At the DFT-PBEsol level, the (11-20) surface of MgIn2HfO6 in P-3m1 (7.0 Å film) shows a calculated band gap of 1.85 eV.

According to DFT-PBEsol, the MoTiSi₂(010) surface in No. 11 (d_slab = 9.9 Å) has a calculated band gap of 0.00 eV.